Computed values

With PET-MAD-S 1.6 (machine-learned potential), we obtain for BaAgIn6 (space group P4/mmm, tetragonal) an average volume per atom of 27.6 Å3/atom.
With PET-MAD-S 1.6 (machine-learned potential), we obtain for ordered Sc0.5Ga0.5N (space group P3m1, trigonal) (P = 1.5 GPa) an average volume per atom of 12.8 Å3/atom.
With DFT-r2SCAN, we obtain for Al4NP2Sb (space group Ima2, orthorhombic) an average volume per atom of 19.3 Å3/atom.
Calculations on Ag2ReF6 (space group P-3m1, trigonal) with SevenNet-0+D3(BJ) (machine-learned potential) (remark: doubtful: it relaxed to a cell whose proportions differ from the given one's by over 8%) yield an average volume per atom of 13.6 Å3/atom.
With PET-OMat-S (machine-learned potential), we obtain for Heusler HfCo2Ga an average volume per atom of 13.6 Å3/atom.
Calculations on Na3CrH6 (space group C2/m, monoclinic) with GAM yield an average volume per atom of 12.1 Å3/atom.
Calculations on ordered LaPdAl0.5In0.5Ga2 (space group Pmm2, orthorhombic) with HISS+SOC yield an average volume per atom of 20.7 Å3/atom.
Calculations on Nb3MoRu2 (space group P4/mmm, tetragonal) (-1.5% uniaxial strain parallel to [001]) with DFT-PBEsol yield an average volume per atom of 15.6 Å3/atom.
With SevenNet-0 (machine-learned potential), we obtain for Ga6AlPSb6 (space group Imm2, orthorhombic) an average volume per atom of 28.5 Å3/atom.
With DFT-PBEsol, we obtain for TiCo4Ge6 (space group I-42m, tetragonal) an average volume per atom of 14.2 Å3/atom.
With DFT-r2SCAN, we obtain for SnPb2STe2 (space group Imm2, orthorhombic) an average volume per atom of 31.5 Å3/atom.
Calculations on Hf6RhPb2 (space group P-62m, hexagonal) with DFT-PBEsol yield an average volume per atom of 21.1 Å3/atom.